First-principles data

| Compound | System | Functional | Remark | (+1/-1) charge transition level above the Ge VBM [eV] |
|---|---|---|---|---|
| V_O–F complex near the Ge(001)/Al<sub>2</sub>O<sub>3</sub> interface | located 0.4 Å into the amorphous Al<sub>2</sub>O<sub>3</sub> film from interface 1, the upper (001) germanium surface | HSE | one site in one model; includes a wider rearrangement of the stack; its depth differs with its charge; this method missed its lab check | 0.41 |